Computed values

PBEsol+DMFT gives the (100) surface of SrMnNiAs2 (I-4m2) (4.0 Å film) a calculated E_gap of 0.0 eV.